DFT results

| Crystal | Space group | System | Theory | Remark | Result |
|---|---|---|---|---|---|
| L10 PtFe | P4/mmm | - | PBEsol+DMFT | not the ground state | largest paramagnetic-state d-shell local moment at long times 2.540 μB; max. instantaneous d moment 2.785 μB |
| tetragonal Fe₆InSn | P4/mmm, #123 | - | PBEsol+DMFT | - | largest paramagnetic-state d-shell local moment at long times 2.429 μB; max. instantaneous d moment 2.673 μB |
| hexagonal CoHf₆Se₂ | P6̄2m, #189 | uniaxially strained by +2.4% along [11̄00] | PBEsol+DMFT | - | largest paramagnetic-state d-shell local moment at long times 0.077 μB; max. instantaneous d moment 1.438 μB; mass enhancement factor 1.045 |
| tetragonal Li₃MnZn₄ | P4/mmm, #123 | - | PBEsol+DMFT | - | largest paramagnetic-state d-shell local moment at long times 2.676 μB; max. instantaneous d moment 3.012 μB |
| rhombohedral Cr₅Fe₃Mn₃Si₅ | R3m, #160 | (0001) biaxial strain, ε = +1.5% | PBEsol+DMFT | - | largest paramagnetic-state d-shell local moment at long times 2.711 μB; max. instantaneous d moment 3.066 μB |
| tetragonal Al₆Fe₅Mn | P4/mmm, #123 | strained +1.12% in shear between [110] and [001] | PBEsol+DMFT | - | largest paramagnetic-state d-shell local moment at long times 2.100 μB; max. instantaneous d moment 2.636 μB |
| monoclinic CrS₂Sb | C2/m, #12 | - | PBEsol+DMFT | - | largest paramagnetic-state d-shell local moment at long times 3.068 μB; max. instantaneous d moment 3.293 μB |
| tetragonal FeNi₃V₂ | P4/mmm, #123 | - | PBEsol+DMFT | - | largest paramagnetic-state d-shell local moment at long times 2.146 μB; max. instantaneous d moment 2.551 μB |